First-principles data

rev-vdW-DF2 gives PbSiGe2 (P-4m2) a volume per atom of 27 Å³ per atom.